Calculated properties

Task: estimate the r2SCAN+D4 result for LiCuGe3Te4 (R3m).
Answer: formation energy -0.2 eV/atom

Task: estimate the DFT-r2SCAN result for MnFe2NbO6 (P1).
Answer: formation energy -2.1 eV/atom

Q: What does DFT-r2SCAN give for KPt2S3 (R-3m)?
A: The formation energy is -0.8 eV/atom.

Task: estimate the DFT-r2SCAN result for ZnPdF$_{4}$ (I4$_{1}$md).
Answer: formation energy -2.0 eV/atom

Task: estimate the DFT-r2SCAN result for Ca2LaRu (Pnma).
Answer: formation energy -0.2 eV/atom

Task: estimate the r2SCAN+U+rVV10 result for cesium tetrabromomanganate(II) (Cs$_{2}$MnBr$_{4}$) (Pnma).
Answer: formation energy -1.7 eV/atom

Task: estimate the DFT-r2SCAN result for Zr$_{2}$MnSi$_{2}$ (P4/mbm).
Answer: formation energy -0.8 eV/atom

Task: estimate the DFT-PBE result for B19 WIr.
Answer: formation energy -0.3 eV/atom